Computed values

| Compound | System | Functional | Remark | Length of the new Hf-O bond in the product [Å] |
|---|---|---|---|---|
| hydroxylated m-HfO2(-111) with 2.3 terminal and 2.3 bridging OH groups per nm² | reaction O-H* + Hf(MeCp)2Me(OMe) → O-Hf(MeCp)2(OMe)* + CH4 (first ligand exchange), 1.31 nm² cell | r2SCAN+rVV10 | other bonds change too | 1.92 |
| hydroxylated α-cristobalite SiO2(101) with 4.9 single silanols per nm² | reaction O-H* + HfBr4 → O-HfBr3* + HBr (first ligand exchange), 1.63 nm² cell | r2SCAN+rVV10 | - | 1.91 |